Computed values

[SCAN+rVV10] tetragonal CuNiTe (001) (P4/nmm, tetragonal), d_slab = 17.3 Å (remark: doubtful: it includes the strain energy of another functional's geometry): E_surf = 0.68 J m⁻²
[GGA-PBEsol] scheelite CaO4W (101), d_slab = 14.2 Å: E_surf = 0.62 J m⁻²
[r²SCAN] tetragonal MgPd2Sc3 (110) (P4/mmm, tetragonal), d_slab = 7.1 Å: E_surf = 1.24 J m⁻²
[HISS] KAuBr3 (C2/m), (100) surface, 21.5 Å film (remark: doubtful: it includes the strain energy of another functional's geometry): E_surf = 0.13 J m⁻²
[HISS] cubic GePtSn (110) (F-43m, cubic), d_slab = 8.8 Å (remark: doubtful: it includes the strain energy of another functional's geometry): E_surf = 0.75 J m⁻²
[r²SCAN] tetragonal Ir2SnU2 (100) (P4/mbm, tetragonal), d_slab = 11.4 Å (remark: doubtful: it includes the strain energy of another functional's geometry): E_surf = 1.64 J m⁻²
[HSE] monoclinic C4HfMoNb2 (010) (C2/m, monoclinic), d_slab = 7.9 Å (remark: doubtful: it includes the strain energy of another functional's geometry): E_surf = 3.21 J m⁻²
[GGA-PBEsol] tetragonal As2IrLaRh (100) (P4/nmm, tetragonal), d_slab = 4.3 Å: E_surf = 1.07 J m⁻²
[r2SCAN+D3(BJ)-ATM] monoclinic BaI2O6 (010) (C2/c, monoclinic), d_slab = 7.9 Å: E_surf = 0.43 J m⁻²
[rev-vdW-DF2] In5Te2SeS2 (R-3m), (11-20) surface, 4.1 Å film (remark: doubtful: it includes the strain energy of another functional's geometry): E_surf = 0.28 J m⁻²
[r²SCAN] orthorhombic AsIn2Pd3 (100) (Cmc2_1, orthorhombic), d_slab = 17.4 Å (remark: doubtful: it includes the strain energy of another functional's geometry): E_surf = 0.99 J m⁻²
[MS-PBEl] tetragonal Cu2MoNi (110) (P4mm, tetragonal), d_slab = 5.5 Å (remark: doubtful: it includes the strain energy of another functional's geometry): E_surf = 2.32 J m⁻²